Simulation summary

Calculations on Cu₂CdO₃ [Pmmn, orthorhombic] with HSE06 yield a computed energy gap of 2.51 eV.
Calculations on Tl₃NpCl₆ [P2₁/c, monoclinic] with HSE06 yield a computed energy gap of 3.22 eV.
Calculations on BiBr2Cl [C2/m] with HSE06 yield a computed energy gap of 3.60 eV.
With GW (G₀W₀@r2SCAN), we obtain for CdAsP [I2₁2₁2₁, orthorhombic] a computed energy gap of 1.17 eV.
Calculations on NiNb₄C₂S₄ [P2/m, monoclinic] with HSE06 yield a computed energy gap of 0.00 eV.
With r2SCAN, we obtain for Mg₂TlIn [R3̄m, rhombohedral] a computed energy gap of 0.00 eV.
Calculations on NdRuGe [P4/nmm, tetragonal] with r2SCAN (remark: 4f levels left out) yield a computed energy gap of 0.00 eV.
With HSE06, we obtain for BiAmV2O8 [I-4m2] a computed energy gap of 3.25 eV.